r2SCAN gives SrLaAgTe$_3$ [#11] a compression modulus of 36 GPa.
PBEsol predicts that Ti$_8$C$_4$NO$_3$ [#166] has a compression modulus of 254 GPa.
MACE-MPA-0+D3(BJ) (machine-learned potential) gives ordered ZnAl$_{1.5}$Ga$_{0.5}$Se$_4$ [#166] a compression modulus of 79 GPa.
PET-OMat-S (machine-learned potential) predicts that ordered Hf$_2$TiSi$_{0.5}$Ge$_{1.5}$ [#38] has a compression modulus of 136 GPa.
PBEsol predicts that Rb$_4$Cd$_2$PbSn [#38] has a compression modulus of 13 GPa.
PET-MAD-S 1.6 (machine-learned potential) predicts that Zr$_{12}$Ag$_2$ZnGa [#202] has a compression modulus of 93 GPa.
PET-OMAD-S (machine-learned potential) gives NbMo [#221] a compression modulus of 201 GPa.
PET-OMat-S (machine-learned potential) predicts that ZrTa$_5$Ir$_2$ [#115] has a compression modulus of 214 GPa.
SevenNet-0 (machine-learned potential) predicts that ZrIrGe [#62] has a compression modulus of 173 GPa.
PET-OMat-S (machine-learned potential) predicts that Mo$_2$Ru$_3$Ni [#156] has a compression modulus of 249 GPa.
PBEsol gives Co$_2$PtNiAl$_2$ [#99] a compression modulus of 205 GPa.
MACE-MPA-0 (machine-learned potential) gives RhAg$_8$ [#139] a compression modulus of 94 GPa.
PBEsol predicts that Na$_2$CdTiO$_4$ [#82] has a compression modulus of 65 GPa.
HSE06 predicts that Mg2Cd2HgSeTe4 [Cm] has a compression modulus of 40 GPa.
PET-OMat-S (machine-learned potential) predicts that ordered Mg$_{0.125}$Hg$_{0.875}$S$_{0.25}$Te$_{0.75}$ [#6] has a compression modulus of 28 GPa.
EAM (force field) predicts that Ag3Cu2 [P4mm] has a compression modulus of 124 GPa.
PBEsol predicts that Mg$_3$PdAl$_3$Ge$_2$ [#189] has a compression modulus of 81 GPa.
r2SCAN gives HfNb$_2$WSi$_2$ [#42] a compression modulus of 204 GPa.
PBEsol predicts that Mg$_3$Y$_2$Cu [#194] has a compression modulus of 51 GPa.
PET-OMat-S (machine-learned potential) gives V4Pd3AuNi16 [P-43m] a compression modulus of 193 GPa.
PBEsol gives K5LiSb2 [R-3m] a compression modulus of 14 GPa.
MACE-MPA-0 (machine-learned potential) gives K$_2$Li$_2$RhO$_4$ [#12] a compression modulus of 61 GPa.
PET-OMat-S (machine-learned potential) predicts that TiTa4Nb5 [P4/mmm] has a compression modulus of 163 GPa.
SevenNet-l3i5 (machine-learned potential) gives K$_4$Ba$_4$Hg$_4$BiSb$_3$ [#215] a compression modulus of 19 GPa.
PET-MAD-S 1.6 (machine-learned potential) gives SrS$_3$ [#113] a compression modulus of 43 GPa.
PBEsol gives SnGe7Si4 [Pm] a compression modulus of 74 GPa.
PET-MAD-S 1.6 (machine-learned potential) predicts that Ta$_2$MoGa [#123] has a compression modulus of 166 GPa.
PBEsol predicts that ZrPt$_6$Ag [#123] has a compression modulus of 242 GPa.
PBEsol predicts that SrAsH [#11] has a compression modulus of 37 GPa.
MACE-MPA-0 (machine-learned potential) gives In$_2$Ga$_2$Al$_2$AsSb$_5$ [#1] a compression modulus of 48 GPa.
SevenNet-l3i5 (machine-learned potential) gives NaZnAsO4 [I-4] a compression modulus of 37 GPa.
PET-OMAD-S (machine-learned potential) predicts that PtCu$_5$ [#10] has a compression modulus of 168 GPa.